DFT results

CLi2Lu2O2 (R-3m, no. 166) by r2SCAN => calculated direct band gap 1.02 eV
Ba2Pr3As4Br (R-3m) by HSE06 (remark: 4f levels left out) => calculated direct band gap 0.82 eV
LuS2 (C2/m) by HSE06 => calculated direct band gap 2.92 eV
CuHgZnAlS4 (I-4) by HSE06 => calculated direct band gap 2.15 eV, calculated band gap including spin-orbit coupling 2.15 eV